| Crystal | Space group | Case | Functional | Remark | Result |
|---|---|---|---|---|---|
| the reaction RhCl3* → RhCl2* + Cl* on Al/Rh-terminated RhAl(110) precovered with 7.9 CH3 per nm² | - | 1.01 nm² cell | harmonic transition-state theory on optB88-vdW//rev-vdW-DF2 | the same calculation in rev-vdW-DF2 missed its lab check on clean surfaces' barriers; any barrier to entering the layer is left out; may be too fast, as any rise to the separated fragments isn't counted | log10 of the reactive sticking coefficient at 300 °C, neglecting site blocking by the layer 0.0 |
| hafnon (hafnium orthosilicate) | - | nitrogen–fluorine defect pair (N_O–F_O), charge -1, spin 1/2, about Cs symmetry, nucleus: O with 1 Si at 1.65 Å and 2 Hf at 2.08 to 2.25 Å, 1.65 Å from the atom with the most spin, mean of 2 alike | HSE06 | this charge is never the stable one | oxygen-17 hyperfine interaction tensor eigenvalue closest to zero -26.4 MHz; principal component of A(¹⁷O) with the second-largest magnitude -26.7 MHz; oxygen-17 hyperfine interaction tensor eigenvalue farthest from zero -47.6 MHz; core-polarization contribution to the ¹⁷O isotropic hyperfine coupling constant 5.04 MHz |
| monoclinic HfO2 | P21/c | Ca on Hf's site next to Sn on Hf's site, charge -1, spin 1/2, about C1 symmetry | r2SCAN on HSE06 geometries | this charge is never the stable one | integrated spin density summed over all Ca sites 0.01 electrons; integrated spin density summed over all Hf sites -0.02 electrons; integrated spin density summed over all O sites 1.01 electrons; integrated spin density summed over all Sn sites -0.01 electrons |
| Zn(OH)(H₂O)₂-OZn(OH)(H₂O)₂ cluster (model of an In-, Ga-, Zn- or Sn-based oxide such as IGZO or ITO) undergoing Zn-O bond cleavage by oxalic acid in aqueous solution | - | with 3 extra explicit water molecules and 1 M etchant, route where the new group first attaches to the metal | ωB97M-V/SMD//B3LYP-D4 | this method missed its lab check; no saddle was found, so a constrained structure stands in for it; includes the metal's uptake of water; the metal may hold too few waters; forms with a further bridge, which can be much lower, were left out | ΔG_TS2 relative to the free reactants (Zn-O bond forming, T = 25 °C) -85.1 kJ/mol |
| OH-terminated 4H-SiC(0001) (one OH per surface Si atom) | - | band of the Si-O stretch of OH bonded to Si (3 modes per cell) at the reacting site before the step O-H* + SiMe3(NMe2) → O-SiMe3* + HNMe2, computational cell 1.0 nm² in area | r2SCAN+rVV10 | an idealized termination | mean bond distance of the stretching bonds 1.654 Å; longitudinal interatomic force constant (Cartesian IFC) of the bond 23.5 eV/Å² |
| gaseous Rh(acac)(cod) | - | name: (acetylacetonato)(1,5-cyclooctadiene)rhodium | G0W0@ωB97X-D3(BJ)//ωB97X-D3(BJ) | not checked against measurements | IE of occupied level 13, numbered from the top with degenerate levels merged 12.4 eV; IE of occupied level 14, numbered from the top with degenerate levels merged 12.7 eV; IE of occupied level 15, numbered from the top with degenerate levels merged 12.8 eV; IE of occupied level 16, numbered from the top with degenerate levels merged 13.5 eV; IE of occupied level 17, numbered from the top with degenerate levels merged 13.5 eV; IE of occupied level 18, numbered from the top with degenerate levels merged 14.1 eV |
| oxidation of the Ga–P bond in the GaP cluster model Ga(OH)₂(H₂O)-PH₂ by HO₂⁻ in water | - | multistep oxidation in 1 M etchant with 3 extra explicit solvent waters | LC-ωPBE-D3(BJ)/SMD//B3LYP-D4 | this method missed its lab check; the change with temperature is unreliable; the metal has fewer neighbors than in many solids, so may react far more easily than its film; the metal may hold too few waters; ωB97M-V's barriers on metals are below measured ones | common logarithm of the transition-state theory (TST) rate per bond per second in 1 molar etchant at 80 °C -5.9 |
| single-layer NbOI₂ with the NbOI₂ structure | - | under +4% biaxial strain, relaxed from a polar initial structure | r2SCAN | not checked against measurements | 2D stress along the metal–O chain axis (sign convention: tension > 0) 2.43 N/m; 2D stress σ along the halide-bridged axis, positive for tension 2.58 N/m |
| (-111)-oriented monoclinic ZrO₂ after surface hydroxylation (4.5 × 10¹⁴ OH/cm² in bridging sites) | - | O atom (bonded to C and Hf; accepting an H bond from O; one of 2 alike) of intact adsorbed Hf(OMe)4, surface coverage 0.75 nm⁻² | r2SCAN ΔSCF on r2SCAN+rVV10 geometries | not checked against measurements; a bond of the surface opens | binding-energy shift ΔE_b of the O 1s photoemission peak, with O attached to C and Hf in gaseous hafnium(IV) methoxide as the reference -1.20 eV; initial-state part of the O 1s shift (relative to O bonded to C and Hf in gaseous Hf(OMe)4) -0.01 eV; final-state (screening) part of the O 1s shift (relative to O bonded to C and Hf in gaseous Hf(OMe)4) -1.19 eV |
| Co(CO)₂* → Co(CO)* + CO* on the (110) face of CoAl, Al/Co-terminated, with 6.6 CO nm⁻² preadsorbed | - | slab area 0.91 × 10⁻¹⁴ cm² per cell | harmonic transition-state theory on RPBE//rev-vdW-DF2 | - | log10 of the site-normalized backward rate constant in s⁻¹ at unit coverages, 300 °C 5.7 |
| tetragonal strontium titanium oxide | I4/mcm | platinum-for-titanium substitution, q = +1, S = 1/2, approximately C1 symmetry | DD-PBE0 on HSE06 geometries | some of the distortion may be the host's own | integrated spin density summed over all O sites 0.58 electrons; integrated spin density summed over all Pt sites 0.43 electrons; integrated spin density summed over all Sr sites 0.01 electrons; integrated spin density summed over all Ti sites -0.01 electrons |
| SiI₃* dissociation to SiI₂* and I* on C54-phase TiSi₂(131) with mixed Si/Ti termination (indexed with a < b < c) | - | - | harmonic transition-state theory on rev-vdW-DF2 | this method missed its lab check on barriers | log10 of the forward rate coefficient in s⁻¹ at 200 °C 12.1; log10 of the forward rate coefficient in s⁻¹ at 300 °C 12.2; log10 of the forward rate coefficient in s⁻¹ at 400 °C 12.2; log10 of the site-normalized backward rate constant in s⁻¹ at unit coverages, 300 °C 9.1 |
| amorphous In-Zn oxide (In:Zn = 1:5) | - | O atom (neighbours Zn at 1.94 Å (which has 4 O), Zn at 1.98 Å (4 O), Zn at 2.02 Å (3 O), Zn at 2.07 Å (4 O); 2.95 Å from the defect) at an O vacancy holding one H (charge +1; as H on metal; the missing O was bonded to 1 In and 3 Zn; nearest metals Zn at 2.0 Å, Zn at 2.2 Å, In at 2.6 Å, Zn at 2.7 Å and Zn at 3.2 Å) | r2SCAN | not checked against measurements; a learned potential made the glass; without the cell's charged background, about 0.2 eV higher per unit of positive charge; with the core hole its sign may differ | initial-state O 1s binding energy relative to the average for oxygen in the defect-free film 0.00 eV; defect-induced initial-state shift in the O 1s binding energy of the same atom 0.30 eV |
| substrate-free film of 10 cation layers cut parallel to (0001) from a wurtzite-type GaN crystal (P63mc) | - | adsorption of OH⁻ at the positive polar face and H⁺ at the opposite face, each at an areal density of 3 per 35 Å², 2×2 cell | r2SCAN+rVV10 | not checked against measurements | effective CN in cation plane 1, counted from the surface toward which the polarization points 4.5 |
| amorphous In-Ga-Zn oxide (In:Ga:Zn = 2:1:3) | - | O atom (bonded to 2 In and 1 Zn; 3.38 Å from the defect) at an O vacancy (charge 0; the missing O was bonded to 2 In and 1 Zn; nearest metals In at 1.7 Å, In at 2.2 Å, Zn at 2.4 Å, In at 3.0 Å and In at 3.1 Å) | LAK on r2SCAN geometries | such values missed their lab check; a learned potential made the glass | ¹⁷O quadrupolar coupling constant C_Q 5.07 MHz |
| cleavage of the Si-H bond of SiH₂(GeH₃)-H (a cluster model of SiGe) by OH⁻ with N(CH₃)₄⁺ in aqueous solution | - | extra explicit H2O: 3, etchant: 1 mol/L, preassociated, mechanism: associative | r2SCAN-D4/SMD//B3LYP-D4 | this method missed its lab check | complexation free energy at 25 °C (reactant complex minus separated reactants) 26.8 kJ/mol; G_rel of the 1st TS (forming Si–O bond, 25 °C, zero at separated reactants) 45.4 kJ/mol; Gibbs free energy of the first intermediate (adduct) relative to the separated reactants at 25 °C 23.7 kJ/mol; ΔG(isolated reactants → transition state 2) for cleavage of the Si–H bond at 25 °C 66.8 kJ/mol; Gibbs free energy of the second intermediate (bond cleaved, new group on the central atom) relative to the separated reactants at 25 °C 41.3 kJ/mol; Gibbs free energy of the product complex relative to the separated reactants at 25 °C -61.9 kJ/mol |
| slab of hexagonal wurtzite Al₀.₈₆Sc₀.₁₄N(0001) in contact on both sides with the N-terminated surface of short-circuited WN(0001) electrodes | - | thickness 8 cation layers, zigzag-chain ordering of the minority cation, WN in the NiAs structure strained to the film's in-plane lattice, single domain, abrupt interfaces | r2SCAN+rVV10 | not checked against measurements; an electrode reconstructed | out-of-plane internal field E_int in the film (positive if parallel to the polarization) 1.9 MV/cm |
| TaN (tantalum mononitride) | P-62m | Au impurity, element-rich limits at μ_i = μ_i(pure element) or where a vacancy formation energy reaches zero, other compounds neglected | RPBE on r2SCAN geometries | not checked against measurements; may not be converged with the cell's size; this route is in doubt | equilibrium interstitial diffusion activation energy Q in the Ta-rich limit, measured from its lowest-energy site 7.35 eV; equilibrium interstitial diffusion activation energy Q in the N-rich limit, measured from its lowest-energy site 9.31 eV |
| Ag (elemental silver) | Fm-3m | free-standing (111) nanofilm (thickness 0.71 nm), slab of 3 atomic layers, ordered N adlayer (6.9 atoms/nm²) on the top surface | r2SCAN | magnetic here, unlike the bulk, perhaps spuriously; the adsorbed layer is unstable against desorbing as molecules | relaxed interlayer spacing d_1,2 (layers numbered from the top) 2.363 Å; relaxed interlayer spacing d_2,3 (layers numbered from the top) 2.333 Å |
| rhombohedral bismuth(III) telluride | - | indium-for-bismuth substitution | r2SCAN+rVV10 | - | Bader charge on In for defect charge state q = 0 0.86 e; Bader charge on In for defect charge state q = -1 0.68 e |
| zinc-blende GaAs | F-43m | Ga on As's site next to N on As's site, charge 0, spin 1, about Cs symmetry, nucleus: Ga with 3 As at 2.46 to 2.47 Å and 1 Ga at 2.48 Å, 2.48 Å from the atom with the most spin | HSE06 | the ground state is unsure; the isotropic part lacks core polarization | Fermi contact term for ⁶⁹Ga 89.7 MHz; ⁶⁹Ga anisotropic hyperfine parameter b (A∥ = a + 2b) 11.5 MHz |
| H/InN(0001) | - | reaction Al(CH3)3(g) + H* → Al(CH3)2* + CH4(g) (exchange with a surface group; the molecule's C atom bonds to the surface group's H atom, and the rest of the molecule stays on the surface) at a surface In atom, H-covered to 0.75 monolayer, 1.30 nm² periodic surface cell | RPBE//r2SCAN+rVV10 | not checked against measurements; a carrier lies partly on the slab's underside; the barrier may be largely the molecule's release from another site | E_a (relative to the adsorbed state) 1.05 eV; apparent activation energy (TS relative to the separated reactants) 0.89 eV |
| non-crystalline In–Ga–Zn oxide with [In]:[Ga]:[Zn] = 2:1:2 | - | O atom (bonded to 1 In, 1 Ga and 1 Zn at 1.84 to 2.11 Å), defect-free quenched configuration #5 | r2SCAN | such values missed their lab check; a learned potential made the glass | ¹⁷O quadrupolar coupling constant C_Q 5.55 MHz; quadrupole asymmetry parameter η 0.68 |
| CH₃F/HfSi(210) adsorption system (Si-terminated surface, crystal axes chosen so that b < c < a) | - | - | RPBE//rev-vdW-DF2 | the same calculation in rev-vdW-DF2 missed its lab check | E_ad (negative = bound) -0.17 eV; energy of formation from CH₄(g), HF(g) and H₂(g) 1.04 eV |